First-principles data

At the r2SCAN level, a (010) slab of YMg$_2$Au [Cmcm, no. 63] shows a work function φ of 3.0 eV. According to r²SCAN+rVV10, a (210) slab of SnTe$_3$ [P4/mmm, no. 123] has a work function φ of 4.5 eV. At the r2SCAN level, a (010) slab of Sc$_2$ZrGe$_3$ [Cmcm, no. 63] shows a work function φ of 2.9 eV. According to r2SCAN, a (114) slab of D023 Pd$_3$Tl has a work function φ of 4.7 eV. According to r2SCAN, the (210) surface of Ca3ZnO [Pm-3m] has a work function φ of 2.9 eV. According to r2SCAN, a (10$\bar{1}$8) slab of Sc$_2$Ti$_3$B$_2$C$_4$ [P6$_3$/mmc, no. 194] has a work function φ of 4.1 eV. At the r2SCAN level, a (111) slab of BaFeO$_3$ [I4/mmm, no. 139] shows a work function φ of 4.3 eV. At the r2SCAN level, a (10$\bar{1}$0) slab of Pd$_2$Bi$_3$ [P6$_3$/mmc, no. 194] shows a work function φ of 4.2 eV. According to r2SCAN, a (101) slab of Y$_2$Sc$_3$O$_7$ [C2/m, no. 12] has a work function φ of 3.4 eV. According to r2SCAN, a (100) slab of Rh$_4$GeB [Pnma, no. 62] has a work function φ of 5.0 eV. According to r2SCAN, the (013) facet of monoclinic TbIr2P [P2_1/c, no. 14] has a work function φ of 3.9 eV. At the r²SCAN+rVV10 level, the (10-10) surface of Zr5Bi3 [P63/mcm] shows a work function φ of 4.0 eV. At the PBEsol level, a (10$\bar{1}$7) slab of La$_2$NS [R$\bar{3}$m, no. 166] shows a work function φ of 2.2 eV. According to r2SCAN, a (10$\bar{1}$1) slab of RhTe [P6$_3$/mmc, no. 194] has a work function φ of 4.7 eV. At the r2SCAN level, a (10$\bar{1}$1) slab of Th$_2$Ni$_{11}$Zn$_6$ [R$\bar{3}$m, no. 166] (NM calculation) shows a work function φ of 3.9 eV. According to r2SCAN, the (100) surface of CaRhH3 [Pm-3m] has a work function φ of 1.9 eV. According to r²SCAN+rVV10, a (010) slab of Ta$_2$Mn$_2$SiP [Pmc2$_1$, no. 26] has a work function φ of 4.2 eV. According to r2SCAN, a (001) slab of Ta$_4$CN$_3$ [C2, no. 5] has a work function φ of 3.8 eV. At the r2SCAN level, a (10$\bar{1}$2) slab of CaCuSb [P6$_3$/mmc, no. 194] shows a work function φ of 3.5 eV. According to r2SCAN, a (110) slab of RhSn [P2$_1$3, no. 198] has a work function φ of 4.6 eV. According to r2SCAN, a (2$\bar{1}$$\bar{1}$2) slab of MoAlSi [P3$_2$12, no. 153] has a work function φ of 4.6 eV. According to r²SCAN+rVV10, a (0001) slab of Cs$_3$Sc$_8$Zr$_4$O$_8$N$_8$ [P321, no. 150] has a work function φ of 2.2 eV. At the r2SCAN level, the (010) surface of MoGaB [Cmcm] shows a work function φ of 4.0 eV. According to r2SCAN, a (112) slab of Ho$_3$Ga$_5$ [Cmcm, no. 63] has a work function φ of 3.8 eV.